- IrSi (iridium silicide) [Pnma, #62], isolated [001] wire in vacuum, 1.07 nm in diameter,, 40-atom Ir₂₀Si₂₀ repeat unit, axial transport at 300 K: RPBE on rescaled r2SCAN geometries (remark: not checked against measurements) ballistic conductance at -0.2 eV relative to the Fermi level 4.15 G₀, ballistic conductance at -0.1 eV relative to the Fermi level 3.36 G₀, ballistic conductance at +0.1 eV relative to the Fermi level 4.68 G₀, ballistic conductance at +0.2 eV relative to the Fermi level 3.82 G₀
- β-Si₃N₄(0001) with surface densities of 6.0 nm⁻² for NH₂ and 6.0 nm⁻² for NH, band of the Si-N stretch of NH2 bonded to Si (mixed with the motion of the slab's own bonds; the higher in wavenumber of 2 such; 2 modes per cell) at the reacting site after the step N-HfCl(NH2)2* + NH3 → N-Hf(NH2)3* + HCl (earlier: HfCl4 binds at N-H and loses Cl as HCl, then NH3 replaces the grafted group's Cl with NH2, releasing HCl (twice)), cell covering 1.5 square nanometres: rev-vdW-DF2 (remark: such values missed their lab check in r2SCAN+rVV10; the product may have lower forms; less sure, as it couples to atoms that were held) intensity-weighted band centre (harmonic) 832 cm-1
- amorphous oxide with a metal composition of In:Ga:Zn = 5:1:3, In atom (bonded to 6 O; 3.71 Å from the defect) at an O vacancy with one H 2.4 Å away (charge -1; as H on metal; the missing O was bonded to 2 In, 1 Ga and 1 Zn; the metals nearest to the vacant site are In at 1.5 Å, In at 1.8 Å, Zn at 2.6 Å, Ga at 2.9 Å and Zn at 3.7 Å): DFT (r2SCAN) (remark: not checked against measurements; a learned potential made the glass; it may ionize in a larger cell; metals trap two of the electrons, and in HSE06 such forms are almost never as stable as charge +1; without the cell's charged background, about 0.2 eV higher per unit of positive charge; with the core hole its sign may differ) In 1s binding energy shift in the initial-state approximation, relative to the In mean in the pristine film -0.26 eV, defect-induced initial-state shift in the In 1s binding energy of the same atom 0.15 eV
- α-Ga₂O₃, Mn_Ga defect, charge state +1, 3 unpaired electrons, free-carrier scattering neglected, defect concentration 1 × 10²⁰ cm⁻³: r2SCAN + T-matrix and Boltzmann transport (remark: this method missed its lab check on dopants that give free carriers; the defect's scattering is probably a little low; leaves out scattering by the defect's spin or reorientation) mode-averaged phonon-defect scattering rate at ν = 1.5 THz 0.27 ns⁻¹, mode-averaged phonon-defect scattering rate at ν = 2 THz 1.0 ns⁻¹, mode-averaged phonon-defect scattering rate at ν = 3 THz 8.2 ns⁻¹, mode-averaged phonon-defect scattering rate at ν = 4 THz 37 ns⁻¹, mode-averaged phonon-defect scattering rate at ν = 6 THz 31 ns⁻¹, mode-averaged phonon-defect scattering rate at ν = 8 THz 54 ns⁻¹